DFT results

Within DFT (r2SCAN), Sn3Ge5 (P3m1) (at 0.5 GPa) (remark: doubtful: so small a gap may close between the k-points) is found to have a theoretical band gap of 0.05 eV.